First-principles data

formula & case & theory & remark & quadrupole coupling C_Q of ¹⁷O [MHz] \\
\hline
amorphous 2:3:1 indium-gallium-zinc oxide & O atom (bonded to 1 In and 2 Ga; 3.29 Å from the defect) at an O vacancy with one H 2.5 Å away (charge -1; as H on metal; the missing O was bonded to 2 In, 1 Ga and 1 Zn; the metals nearest to the vacant site are In at 1.6 Å, Ga at 1.7 Å, Zn at 2.3 Å, In at 2.6 Å and In at 3.5 Å) & LAK on r2SCAN geometries & such values missed their lab check; a learned potential made the glass; metals trap two of the electrons, and in HSE06 such forms are almost never as stable as charge +1 & 4.43 \\
amorphous In-Ga-Zn oxide (In:Ga:Zn = 1:1:2) & O atom (bonded to 2 In and 1 Ga; to 2 In, 1 Ga and 1 Zn without the defect; 3.42 Å from the defect) at interstitial H (charge -1; as a hydroxyl; nearest metals Ga at 2.3 Å, Zn at 2.5 Å, Ga at 2.5 Å, Ga at 2.8 Å and Zn at 3.0 Å) & LAK on r2SCAN geometries & such values missed their lab check; a learned potential made the glass; metals trap two of the electrons, and in HSE06 such forms are almost never as stable as charge +1; includes a lasting rearrangement of the glass & 4.70 \\
amorphous 5:1:6 indium-gallium-zinc oxide & O atom (bonded to 4 Zn; 3.80 Å from the defect) at an O vacancy (charge +2; the missing O was bonded to 1 In, 1 Ga and 2 Zn; nearest metals Zn at 1.9 Å, Zn at 2.2 Å, Ga at 2.4 Å, In at 2.6 Å and Zn at 3.1 Å) & HSE06 on r2SCAN geometries & such values missed their lab check; a learned potential made the glass & 1.58 \\
amorphous In-Ga-Zn oxide (In:Ga:Zn = 3:1:2) & O atom (bonded to 2 In, 1 Ga and 1 Zn; 3.91 Å from the defect) at interstitial H (charge +1; as a hydroxyl; nearest metals Zn at 2.4 Å, Zn at 2.5 Å, Zn at 2.7 Å, Zn at 2.8 Å and Ga at 3.1 Å) & HSE06 on r2SCAN geometries & such values missed their lab check; a learned potential made the glass; the sign means little, as η is near 1 & -3.33 \\
a-InZnO (In:Zn = 1:5) & O atom (bonded to 4 Zn; 3.05 Å from the defect) at interstitial H (charge +1; as a hydroxyl; nearest metals Zn at 2.3 Å, Zn at 2.3 Å, Zn at 2.6 Å, Zn at 2.6 Å and Zn at 2.7 Å) & LAK on r2SCAN geometries & such values missed their lab check; a learned potential made the glass & -1.17 \\
amorphous 1:4:1 indium-gallium-zinc oxide & O atom (bonded to 3 Ga; 3.31 Å from the defect) at an O vacancy holding one H (charge -1; as H on metal; the missing O was bonded to 1 In, 1 Ga and 1 Zn; nearest metals Ga at 1.5 Å, In at 1.8 Å, Zn at 2.3 Å, In at 3.4 Å and Ga at 3.6 Å) & HSE06 on r2SCAN geometries & such values missed their lab check; a learned potential made the glass; metals trap two of the electrons, and in HSE06 such forms are almost never as stable as charge +1 & 4.59 \\
a-InZnO (In:Zn = 2:1) & O atom (bonded to 1 In and 2 Zn; 1.99 Å from the defect) at interstitial H (charge -1; as a hydroxyl; nearest metals Zn at 2.4 Å, Zn at 2.6 Å, In at 2.7 Å, In at 2.8 Å and In at 2.8 Å) & LAK on r2SCAN geometries & such values missed their lab check; a learned potential made the glass; it may ionize in a larger cell; metals trap two of the electrons, and in HSE06 such forms are almost never as stable as charge +1 & -4.80 \\
amorphous Ga-Zn oxide (Ga:Zn = 5:1) & O atom (bonded to 2 Ga and 1 Zn at 1.79 to 2.01 Å), defect-free, quenched sample 3 & LAK on r2SCAN geometries & such values missed their lab check; a learned potential made the glass; the sign means little, as η is near 1 & 3.76 \\